Within r2SCAN+rVV10, FrZnCmSe3 (space group Cmcm, orthorhombic) is found to have an electrons per atom (filled shells, Zn 3d) of 10, a band centre from the valence band top (filled shells, Zn 3d) of -6.39 eV, an electrons per atom (filled shells, Cm 6d) of 2.0, an electrons per atom (filled shells, Cm 5f) of 7.2, a band centre from the valence band top (filled shells, Cm 5f) of -2.40 eV and an electrons per atom (filled shells, Se 4p) of 4.9. Within r2SCAN meta-GGA, Sr2YAg (space group P4mm) is found to have an electrons per atom (filled shells, Y 4d) of 2.2, a band centre from the Fermi level (filled shells, Y 4d) of -1.12 eV, an electrons per atom (filled shells, Ag 4d) of 9.8 and a band centre from the Fermi level (filled shells, Ag 4d) of -5.04 eV. Na2UGeSe4 (space group P2/m, monoclinic) was studied in r2SCAN+rVV10, where its electrons per atom (filled shells, Se 4p) equals 4.6 and its band centre from the valence band top (filled shells, Se 4p) equals -2.72 eV. Within r2SCAN meta-GGA, Sr2Pd4Zn3In (space group P-4m2, tetragonal) is found to have an electrons per atom (filled shells, In 5p) of 2.5 and a band centre from the Fermi level (filled shells, In 5p) of -2.82 eV. Within r2SCAN meta-GGA, K3Sc2NpS6 (space group C2/m) is found to have an electrons per atom (filled shells, K 3p) of 6.0, a band centre from the valence band top (filled shells, K 3p) of -14.57 eV, an electrons per atom (filled shells, Sc 3d) of 1.5, an electrons per atom (filled shells, Np 6d) of 2.0, an electrons per atom (filled shells, Np 5f) of 4.2 and a band centre from the valence band top (filled shells, Np 5f) of -0.35 eV. Ag8OF6 (space group R-3) was studied in r2SCAN meta-GGA, where its electrons per atom (filled shells, Ag 4d) equals 9.8, its band centre from the Fermi level (filled shells, Ag 4d) equals -2.45 eV, its electrons per atom (filled shells, O 2p) equals 5.0, its band centre from the Fermi level (filled shells, O 2p) equals -3.67 eV, its electrons per atom (filled shells, F 2p) equals 5.7 and its band centre from the Fermi level (filled shells, F 2p) equals -4.16 eV. Ba2MgAl3Sn4 (space group P-4m2, tetragonal) was studied in r2SCAN meta-GGA, where its electrons per atom (filled shells, Ba 5p) equals 6.0, its band centre from the Fermi level (filled shells, Ba 5p) equals -14.44 eV, its electrons per atom (filled shells, Al 3p) equals 2.2, its band centre from the Fermi level (filled shells, Al 3p) equals -3.83 eV, its electrons per atom (filled shells, Sn 5s) equals 1.4 and its band centre from the Fermi level (filled shells, Sn 5s) equals -7.62 eV. PuRu2Si2 (space group I4/mmm) was studied in r2SCAN meta-GGA, where its electrons per atom (filled shells, Pu 6d) equals 2.4, its band centre from the Fermi level (filled shells, Pu 6d) equals -3.40 eV, its electrons per atom (filled shells, Pu 5f) equals 5.2, its band centre from the Fermi level (filled shells, Pu 5f) equals -1.12 eV, its electrons per atom (filled shells, Ru 4d) equals 7.5 and its band centre from the Fermi level (filled shells, Ru 4d) equals -2.56 eV. Within r2SCAN+U, BaLu2CoO5 (space group Pnma, orthorhombic) is found to have an electrons per atom (filled shells, Co 3d) of 7.2, a band centre from the valence band top (filled shells, Co 3d) of -2.97 eV, an electrons per atom (filled shells, O 2p) of 5.1 and a band centre from the valence band top (filled shells, O 2p) of -2.65 eV. ZrNb4S8 (space group P63/mmc, hexagonal) was studied in r2SCAN meta-GGA, where its electrons per atom (filled shells, Zr 4d) equals 2.6, its electrons per atom (filled shells, Nb 4d) equals 4.2, its electrons per atom (filled shells, S 3p) equals 4.4 and its band centre from the Fermi level (filled shells, S 3p) equals -4.52 eV. Within r2SCAN+U, Fe2(SeO3)3·H2O (space group P21/c, monoclinic) is found to have an electrons per atom (filled shells, Fe 3d) of 5.6, a band centre from the valence band top (filled shells, Fe 3d) of -5.72 eV, an electrons per atom (filled shells, H 1s) of 0.3, a band centre from the valence band top (filled shells, H 1s) of -7.48 eV, an electrons per atom (filled shells, Se 4p) of 2.1 and a band centre from the valence band top (filled shells, Se 4p) of -4.76 eV. W2Ni5Pt5 (space group C2/m, monoclinic) was studied in r2SCAN meta-GGA, where its electrons per atom (filled shells, W 5d) equals 4.9, its band centre from the Fermi level (filled shells, W 5d) equals -3.95 eV, its electrons per atom (filled shells, Ni 3d) equals 8.8, its band centre from the Fermi level (filled shells, Ni 3d) equals -1.83 eV, its electrons per atom (filled shells, Pt 5d) equals 8.9 and its band centre from the Fermi level (filled shells, Pt 5d) equals -4.34 eV. Within r2SCAN meta-GGA, Sr2Pd3CuSi2 (space group P3m1, trigonal) is found to have an electrons per atom (filled shells, Pd 4d) of 9.4, a band centre from the Fermi level (filled shells, Pd 4d) of -3.52 eV, an electrons per atom (filled shells, Cu 3d) of 9.8, a band centre from the Fermi level (filled shells, Cu 3d) of -3.23 eV, an electrons per atom (filled shells, Si 3p) of 3.3 and a band centre from the Fermi level (filled shells, Si 3p) of -3.15 eV. Within r2SCAN meta-GGA, LaPd5Ge2 (space group Immm) is found to have an electrons per atom (filled shells, Ge 4s) of 1.4, a band centre from the Fermi level (filled shells, Ge 4s) of -9.36 eV, an electrons per atom (filled shells, Ge 4p) of 2.7 and a band centre from the Fermi level (filled shells, Ge 4p) of -3.91 eV. Within r2SCAN meta-GGA, Ca2Zn4Ga3Ge (space group P-4m2) is found to have an electrons per atom (filled shells, Zn 3d) of 9.9, a band centre from the Fermi level (filled shells, Zn 3d) of -7.56 eV, an electrons per atom (filled shells, Ga 4s) of 1.5, a band centre from the Fermi level (filled shells, Ga 4s) of -6.38 eV, an electrons per atom (filled shells, Ga 4p) of 3.2 and a band centre from the Fermi level (filled shells, Ga 4p) of -2.59 eV. Tl2NpO2Cl4 (space group C2/m, monoclinic) was studied in r2SCAN+U, where its electrons per atom (filled shells, Np 5f) equals 3.8, its band centre from the valence band top (filled shells, Np 5f) equals -1.59 eV, its electrons per atom (filled shells, O 2p) equals 4.3, its band centre from the valence band top (filled shells, O 2p) equals -2.93 eV, its electrons per atom (filled shells, Cl 3p) equals 5.3 and its band centre from the valence band top (filled shells, Cl 3p) equals -1.38 eV. Within r2SCAN+U+rVV10, VHI4 (space group C2/c, monoclinic) is found to have an electrons per atom (filled shells, V 3d) of 3.6, a band centre from the valence band top (filled shells, V 3d) of -1.82 eV, an electrons per atom (filled shells, H 1s) of 0.7, a band centre from the valence band top (filled shells, H 1s) of -5.20 eV, an electrons per atom (filled shells, I 5p) of 5.2 and a band centre from the valence band top (filled shells, I 5p) of -1.98 eV. Within r2SCAN meta-GGA, Rh2ZrGa (space group I4/mmm, tetragonal) is found to have an electrons per atom (filled shells, Rh 4d) of 8.3, a band centre from the Fermi level (filled shells, Rh 4d) of -3.00 eV, an electrons per atom (filled shells, Zr 4d) of 2.9, a band centre from the Fermi level (filled shells, Zr 4d) of -3.25 eV, an electrons per atom (filled shells, Ga 4s) of 1.2 and a band centre from the Fermi level (filled shells, Ga 4s) of -7.32 eV. Within r2SCAN meta-GGA, LaMg2Au2Sn2 (space group R-3m, rhombohedral) is found to have an electrons per atom (filled shells, La 5d) of 2.3, a band centre from the Fermi level (filled shells, La 5d) of -2.22 eV, an electrons per atom (filled shells, La 4f) of 0.2, a band centre from the Fermi level (filled shells, La 4f) of -1.36 eV, an electrons per atom (filled shells, Au 5d) of 9.7 and a band centre from the Fermi level (filled shells, Au 5d) of -5.15 eV. MgSc2Nb3N6 (space group C2/m) was studied in r2SCAN meta-GGA, where its electrons per atom (filled shells, Sc 3d) equals 1.5, its band centre from the Fermi level (filled shells, Sc 3d) equals -4.35 eV, its electrons per atom (filled shells, Nb 4d) equals 3.3, its band centre from the Fermi level (filled shells, Nb 4d) equals -4.22 eV, its electrons per atom (filled shells, N 2p) equals 4.2 and its band centre from the Fermi level (filled shells, N 2p) equals -4.92 eV. Within r2SCAN meta-GGA, K2Mg2Ge2O7 (space group P-31m) is found to have an electrons per atom (filled shells, O 2p) of 5.2 and a band centre from the valence band top (filled shells, O 2p) of -1.76 eV. Within r2SCAN meta-GGA, Ca2Al3Sn (space group R-3m, rhombohedral) is found to have an electrons per atom (filled shells, Al 3p) of 2.5, a band centre from the Fermi level (filled shells, Al 3p) of -3.07 eV, an electrons per atom (filled shells, Sn 5s) of 1.4, a band centre from the Fermi level (filled shells, Sn 5s) of -7.38 eV, an electrons per atom (filled shells, Sn 5p) of 3.3 and a band centre from the Fermi level (filled shells, Sn 5p) of -2.80 eV. Within r2SCAN meta-GGA, Ti8Bi2Sb (space group C2/m, monoclinic) is found to have an electrons per atom (filled shells, Sb 5s) of 1.5, a band centre from the Fermi level (filled shells, Sb 5s) of -10.64 eV, an electrons per atom (filled shells, Sb 5p) of 3.7 and a band centre from the Fermi level (filled shells, Sb 5p) of -4.17 eV. Within r2SCAN meta-GGA, La2CrTaN5 (space group P21) is found to have an electrons per atom (filled shells, La 5d) of 1.3, a band centre from the valence band top (filled shells, La 5d) of -3.34 eV, an electrons per atom (filled shells, La 4f) of 0.2, a band centre from the valence band top (filled shells, La 4f) of -2.45 eV, an electrons per atom (filled shells, Cr 3d) of 4.3 and a band centre from the valence band top (filled shells, Cr 3d) of -3.07 eV.